Simulation summary

Q: What does BEEF-vdW give for LaFBrI (R3m)?
A: The volume is 32 Å^3/atom.